Simulation summary

We ran r2SCAN+rVV10 on monoclinic AgCuSb2Se4 (#5) and found that its Re(ε) at 633 nm is 17 and its imaginary relative permittivity (2nk) at 633 nm is 16. When TiPt3 (P63/mmc) is calculated with r²SCAN, the Re(ε) at 633 nm is 17 and the imaginary relative permittivity (2nk) at 633 nm is 42. We ran r²SCAN on Ca3La2Rh2 (C2/m) and found that its Re(ε) at 633 nm is -0.29 and its imaginary relative permittivity (2nk) at 633 nm is 16. When Sr2PdPt3Ge4 (P-4m2) is calculated with r²SCAN, the Re(ε) at 633 nm is -12 and the imaginary relative permittivity (2nk) at 633 nm is 13. When hexagonal intermetallic Zr6WGa2 (#189) is calculated with r²SCAN, the Re(ε) at 633 nm is 0.08 and the imaginary relative permittivity (2nk) at 633 nm is 21. When tetragonal intermetallic Y5Pd4Pt (#123) is calculated with r²SCAN, the Re(ε) at 633 nm is -6.3 and the imaginary relative permittivity (2nk) at 633 nm is 9.3. We ran r²SCAN on cubic intermetallic CaLaCuZn (#216) and found that its Re(ε) at 633 nm is -2.7 and its imaginary relative permittivity (2nk) at 633 nm is 13. We ran r²SCAN on orthorhombic intermetallic SrPd6Ag6 (#71) and found that its Re(ε) at 633 nm is -5.9 and its imaginary relative permittivity (2nk) at 633 nm is 13. We ran r²SCAN on TaWMo2 (P4/mmm) and found that its Re(ε) at 633 nm is -2.9 and its imaginary relative permittivity (2nk) at 633 nm is 22. We ran r²SCAN on tetragonal intermetallic HfAgGa2 (#123) and found that its Re(ε) at 633 nm is 3.3 and its imaginary relative permittivity (2nk) at 633 nm is 26. We ran r²SCAN on tetragonal strontium rhodium palladium antimonide (Sr2Rh4PdSb3) (#115) and found that its Re(ε) at 633 nm is -1.1 and its imaginary relative permittivity (2nk) at 633 nm is 13. We ran r²SCAN on tetragonal intermetallic TiMnGa2 (#123) and found that its Re(ε) at 633 nm is 4.1 and its imaginary relative permittivity (2nk) at 633 nm is 19. When tetragonal intermetallic Zr2Zn2Al (#127) is calculated with r²SCAN, the Re(ε) at 633 nm is 1.9 and the imaginary relative permittivity (2nk) at 633 nm is 23. When Heusler Ni2MnGe (#225) is calculated with r²SCAN, the Re(ε) at 633 nm is 6.1 and the imaginary relative permittivity (2nk) at 633 nm is 13. We ran r²SCAN on trigonal lanthanum zirconium nickel arsenide (LaZrNi2As2) (#164) and found that its Re(ε) at 633 nm is 4.6 and its imaginary relative permittivity (2nk) at 633 nm is 14. We ran r²SCAN on YbZnGaAl2 (I4mm) and found that its Re(ε) at 633 nm is 10 and its imaginary relative permittivity (2nk) at 633 nm is 23. We ran r2SCAN+rVV10 on cubic AsTe (#225) and found that its Re(ε) at 633 nm is -39 and its imaginary relative permittivity (2nk) at 633 nm is 6.6. When quaternary Heusler VFeCoAl (F-43m) is calculated with r²SCAN, the Re(ε) at 633 nm is 16 and the imaginary relative permittivity (2nk) at 633 nm is 29. When orthorhombic intermetallic Y12Ni5Al (#71) is calculated with r²SCAN, the Re(ε) at 633 nm is -2.7 and the imaginary relative permittivity (2nk) at 633 nm is 17. When tetragonal intermetallic SrNiAuSn2 (#129) is calculated with r²SCAN, the Re(ε) at 633 nm is -8.8 and the imaginary relative permittivity (2nk) at 633 nm is 15. When hexagonal intermetallic MgGa4Al (#187) is calculated with r²SCAN, the Re(ε) at 633 nm is -25 and the imaginary relative permittivity (2nk) at 633 nm is 47. We ran r²SCAN on orthorhombic intermetallic Mg2NiPt (#65) and found that its Re(ε) at 633 nm is -8.1 and its imaginary relative permittivity (2nk) at 633 nm is 17. We ran r²SCAN on V2Cr3 (I4/mmm) and found that its Re(ε) at 633 nm is 21 and its imaginary relative permittivity (2nk) at 633 nm is 24. When Ag8P (I4/mmm) is calculated with r²SCAN, the Re(ε) at 633 nm is -14 and the imaginary relative permittivity (2nk) at 633 nm is 13.